Simulation summary

crystal; symmetry; functional; volume [Å³/atom]
RbH2SI; Pmma; DFT-HSE06; 34.2
ordered Mg0.25Hg0.75Te; R3m; DFT-r2SCAN; 35.1